Computed values

| Crystal | Symmetry | System | Method | Remark | Result |
|---|---|---|---|---|---|
| C2InMnMo3Sn | P3m1 | (1,1) superlattice | PET-OMat-S (machine-learned potential) | - | elastic modulus C44 57.52 GPa; highest phonon frequency at q = 0 for the cell used in the calculation 579.2 cm⁻¹; ν (Hill average) 0.292; longitudinal sound velocity v_l (polycrystalline) 4.906 km/s; aggregate shear-wave velocity V_S 2.659 km/s; Debye characteristic temperature from elastic data 364.5 K |
| CdRu2Y3 | P4/mmm | - | PET-OMAD-S (machine-learned potential) | - | elastic modulus C44 35.60 GPa; highest phonon frequency at q = 0 for the cell used in the calculation 212.5 cm⁻¹; ν (Hill average) 0.313; longitudinal sound velocity v_l (polycrystalline) 4.192 km/s; aggregate shear-wave velocity V_S 2.187 km/s; Debye characteristic temperature from elastic data 264.3 K |
| CHfSZr | P-6m2 | - | PET-OMAD-S (machine-learned potential) | - | elastic modulus C44 140.1 GPa; ν (Hill average) 0.224; longitudinal sound velocity v_l (polycrystalline) 5.968 km/s; aggregate shear-wave velocity V_S 3.558 km/s; Debye characteristic temperature from elastic data 478.0 K |
| Sc2ZrO | P63/mmc | - | SevenNet-l3i5 (machine-learned potential) | doubtful: it relaxed to a cell whose proportions differ from the given one's by over 8% | elastic modulus C44 27.17 GPa; ν (Hill average) 0.332; longitudinal sound velocity v_l (polycrystalline) 5.272 km/s; aggregate shear-wave velocity V_S 2.644 km/s; Debye characteristic temperature from elastic data 350.5 K |
| Mg2Pd3Ta | P4/mmm | - | PET-MAD-S 1.6 (machine-learned potential) | - | elastic modulus C44 71.38 GPa; highest phonon frequency at q = 0 for the cell used in the calculation 284.1 cm⁻¹; ν (Hill average) 0.321; longitudinal sound velocity v_l (polycrystalline) 4.207 km/s; aggregate shear-wave velocity V_S 2.159 km/s; Debye characteristic temperature from elastic data 286.7 K |
| Ti2GaO | P63/mmc | - | SevenNet-0 (machine-learned potential) | - | elastic modulus C44 52.51 GPa; highest phonon frequency at q = 0 for the cell used in the calculation 335.3 cm⁻¹; ν (Hill average) 0.345; longitudinal sound velocity v_l (polycrystalline) 5.760 km/s; aggregate shear-wave velocity V_S 2.801 km/s; Debye characteristic temperature from elastic data 397.7 K |
| AgAu8PdSr2 | P-6m2 | (1,1) superlattice | PET-MAD-S 1.6 (machine-learned potential) | - | elastic modulus C44 30.25 GPa; ν (Hill average) 0.361; longitudinal sound velocity v_l (polycrystalline) 3.233 km/s; aggregate shear-wave velocity V_S 1.509 km/s; Debye characteristic temperature from elastic data 182.8 K |
| As2PY3 | I4/mmm | - | PET-OMAD-S (machine-learned potential) | - | elastic modulus C44 34.53 GPa; highest phonon frequency at q = 0 for the cell used in the calculation 271.4 cm⁻¹; ν (Hill average) 0.247; longitudinal sound velocity v_l (polycrystalline) 5.306 km/s; aggregate shear-wave velocity V_S 3.074 km/s; Debye characteristic temperature from elastic data 356.1 K |
| InGaSe3 | R3m | - | SevenNet-l3i5+D3(BJ) (machine-learned potential) | - | elastic modulus C44 8.10 GPa; ν (Hill average) 0.316 |
| HgBiAs | R3m | - | PET-OMAD-S (machine-learned potential) | - | elastic modulus C44 10.72 GPa; highest phonon frequency at q = 0 for the cell used in the calculation 157.6 cm⁻¹; ν (Hill average) 0.326; longitudinal sound velocity v_l (polycrystalline) 1.962 km/s; aggregate shear-wave velocity V_S 0.996 km/s; Debye characteristic temperature from elastic data 110.4 K |
| Ta2WAl | P4/mmm | - | PET-OMat-S (machine-learned potential) | - | elastic modulus C44 89.88 GPa; ν (Hill average) 0.332; longitudinal sound velocity v_l (polycrystalline) 4.590 km/s; aggregate shear-wave velocity V_S 2.305 km/s; Debye characteristic temperature from elastic data 299.3 K |
| CdOSc2 | R-3m | - | SevenNet-l3i5 (machine-learned potential) | doubtful: it relaxed to a cell whose proportions differ from the given one's by over 8% | elastic modulus C44 60.05 GPa; highest phonon frequency at q = 0 for the cell used in the calculation 429.5 cm⁻¹; ν (Hill average) 0.345; longitudinal sound velocity v_l (polycrystalline) 6.335 km/s; aggregate shear-wave velocity V_S 3.085 km/s; Debye characteristic temperature from elastic data 403.6 K |